Within DFT (LDA), a sheet of Pt1 Se2 (bilayer, 180° twist, Se on top of Se) is found to have an ionization potential of 5.54 eV.

Within DFT (LDA), a sheet of WS2 (two layers, parallel, S over S) is found to have an ionization potential of 5.81 eV.

A sheet of S1 Se1 W1 (bilayer, 180° twist, S on top of W) was studied in PBE+D3(BJ) (remark: doubtful), where its ionization potential equals 4.31 eV.

A sheet of Te2 W1 (bilayer, 180° twist, Te above a hollow site) was studied in WC, where its ionization potential equals 4.76 eV.

A sheet of Ga1 S1 was studied in HSE06@PBE, where its ionization potential equals 6.74 eV.

Within PBE+D3(BJ), a sheet of Ga1 Se1 is found to have an ionization potential of 5.83 eV.

Within revPBE, a sheet of Mo1 Se1 Te1 (bilayer, 180° twist, Te above a hollow site) (remark: doubtful) is found to have an ionization potential of 5.40 eV.

A sheet of Bi1 Sb1 Se3 (bilayer, 180° twist, Se on top of Se) was studied in PBE+D3(BJ) (remark: doubtful), where its ionization potential equals 5.42 eV.